Simulation summary

formula, symmetry, functional, remark, formation energy [eV/atom]
tetragonal ordered HgTe0.6S0.4, "I4/mmm, #139", PET-OMAD-S (machine-learned potential), -, -0.03
hexagonal ZrCo6Ge3Si3, "P-6m2, #187", DFT-LDA, doubtful: it includes the strain energy of another functional's geometry, -0.60